bare Ru(0001) vs. methylated a-SiO2 as a SiOCH model (2.8 nm⁻² Si-CH3, 1.4 nm⁻² OH), initial uptake of (1,3-cyclohexadiene)(p-cymene)ruthenium after the inhibitor (dimethylamino)trimethylsilane (100 Pa; a full layer wherever it stays), precursor pressure at the surface 10 Pa
functional: transition-state theory on rev-vdW-DF2//r2SCAN+rVV10 (no better than guessing on published processes)
remark: this method missed its lab check on sticking probabilities; first steps on ideal surfaces, not a film's selectivity; one patch of a glass that a learned potential made; the slab may have a lower form; this approach missed its lab check on selectivity; uptake on Ru(0001) is rough; uptake on SiOCH is rough
decadic logarithm of the uptake rate ratio r(Ru(0001))/r(SiOCH) at 150 °C: 1.6